Calculated properties

Q: What does r2SCAN+rVV10 give for MgAl2SiN4 [Pmn21]?
A: The average surface energy γ_avg of the Wulff particle is 2.63 J m⁻², the flatness of the Wulff construction is 1.109 and the nanoparticle formation energy (size 5 nm) is -1.319 eV per atom.

Task: estimate the r2SCAN result for Y2MgGe2 [P4/mbm].
Answer: average surface energy γ_avg of the Wulff particle 1.27 J m⁻², dominant facet family's share of the equilibrium crystal shape (ECS) area 42 %, flatness of the Wulff construction 1, crystal elongation from the Wulff construction 1.16, sphericity of the Wulff shape 0.95 and nanoparticle formation energy (size 5 nm) -0.656 eV per atom

Task: estimate the r2SCAN result for Fe4Co5 [I4/mmm, no. 139].
Answer: average surface energy γ_avg of the Wulff particle 2.76 J m⁻², flatness of the Wulff construction 1.03, crystal elongation from the Wulff construction 1 and nanoparticle formation energy (size 5 nm) 0.050 eV per atom

Q: What does r2SCAN+rVV10 give for Sc2SbS [R-3m, no. 166]?
A: The average surface energy γ_avg of the Wulff particle is 0.674 J m⁻², the dominant facet family's share of the equilibrium crystal shape (ECS) area is 100 %, the flatness of the Wulff construction is 1, the crystal elongation from the Wulff construction is 1.03 and the nanoparticle formation energy (size 5 nm) is -1.451 eV per atom.

Task: estimate the r2SCAN+rVV10 result for orthorhombic Bi2Se3 [Pnma, no. 62].
Answer: average surface energy γ_avg of the Wulff particle 0.34 J m⁻², dominant facet family's share of the equilibrium crystal shape (ECS) area 41 %, flatness of the Wulff construction 1.37, crystal elongation from the Wulff construction 1.411, sphericity of the Wulff shape 0.85 and nanoparticle formation energy (size 5 nm) -0.341 eV per atom

Q: What does r2SCAN give for Ti3Cu4Ga4 [Immm, no. 71]?
A: The average surface energy γ_avg of the Wulff particle is 1.66 J m⁻², the dominant facet family's share of the equilibrium crystal shape (ECS) area is 36 %, the flatness of the Wulff construction is 1.19, the crystal elongation from the Wulff construction is 1.01, the sphericity of the Wulff shape is 0.95 and the nanoparticle formation energy (size 5 nm) is -0.098 eV per atom.

Task: estimate the r2SCAN+rVV10 result for La5Te4I [I4/m].
Answer: average surface energy γ_avg of the Wulff particle 0.63 J m⁻², flatness of the Wulff construction 1, crystal elongation from the Wulff construction 1.01, sphericity of the Wulff shape 0.86 and nanoparticle formation energy (size 5 nm) -1.522 eV per atom

Task: estimate the r2SCAN+rVV10 result for AcHgBi2 [P4/nmm].
Answer: average surface energy γ_avg of the Wulff particle 0.59 J m⁻², dominant facet family's share of the equilibrium crystal shape (ECS) area 35 %, flatness of the Wulff construction 1, crystal elongation from the Wulff construction 1.13, sphericity of the Wulff shape 0.95 and nanoparticle formation energy (size 5 nm) -0.490 eV per atom

Q: What does r2SCAN give for FeCo4Ga [P3m1]?
A: The average surface energy γ_avg of the Wulff particle is 2.217 J m⁻², the flatness of the Wulff construction is 1.01, the crystal elongation from the Wulff construction is 1, the sphericity of the Wulff shape is 0.94 and the nanoparticle formation energy (size 5 nm) is 0.067 eV per atom.

Q: What does r2SCAN give for cupromolybdite (Cu3Mo2O9)?
A: The average surface energy γ_avg of the Wulff particle is 0.422 J m⁻², the dominant facet family's share of the equilibrium crystal shape (ECS) area is 44 %, the flatness of the Wulff construction is 1.06, the crystal elongation from the Wulff construction is 1.86 and the nanoparticle formation energy (size 5 nm) is -1.462 eV per atom.

Task: estimate the r2SCAN result for InZr3N2 [P-6m2, no. 187].
Answer: average surface energy γ_avg of the Wulff particle 1.57 J m⁻², dominant facet family's share of the equilibrium crystal shape (ECS) area 46.4 %, flatness of the Wulff construction 1, crystal elongation from the Wulff construction 1.25, sphericity of the Wulff shape 0.94 and nanoparticle formation energy (size 5 nm) -1.201 eV per atom

Q: What does PBEsol give for ZrNiGa [P-62m, no. 189]?
A: The average surface energy γ_avg of the Wulff particle is 2.06 J m⁻², the flatness of the Wulff construction is 1.1, the crystal elongation from the Wulff construction is 1, the sphericity of the Wulff shape is 0.96 and the nanoparticle formation energy (size 5 nm) is -0.457 eV per atom.

Q: What does PBEsol give for AuCu3-type YIn3?
A: The average surface energy γ_avg of the Wulff particle is 0.815 J m⁻², the flatness of the Wulff construction is 1, the crystal elongation from the Wulff construction is 1, the sphericity of the Wulff shape is 0.91 and the nanoparticle formation energy (size 5 nm) is -0.331 eV per atom.

Q: What does r2SCAN+rVV10 give for LaAg3Sn2 [P6/mmm, no. 191]?
A: The average surface energy γ_avg of the Wulff particle is 0.793 J m⁻², the flatness of the Wulff construction is 1, the crystal elongation from the Wulff construction is 1.13, the sphericity of the Wulff shape is 0.94 and the nanoparticle formation energy (size 5 nm) is -0.059 eV per atom.

Q: What does r2SCAN+rVV10 give for Sr2Zn3Ge [Fmmm, no. 69]?
A: The average surface energy γ_avg of the Wulff particle is 0.887 J m⁻², the flatness of the Wulff construction is 1.13, the crystal elongation from the Wulff construction is 1.03, the sphericity of the Wulff shape is 0.94 and the nanoparticle formation energy (size 5 nm) is -0.230 eV per atom.

Task: estimate the r2SCAN result for Hf2NbTl [Cmcm, no. 63].
Answer: average surface energy γ_avg of the Wulff particle 1.677 J m⁻², dominant facet family's share of the equilibrium crystal shape (ECS) area 31 %, flatness of the Wulff construction 1.09, crystal elongation from the Wulff construction 1.12, sphericity of the Wulff shape 0.94 and nanoparticle formation energy (size 5 nm) 0.272 eV per atom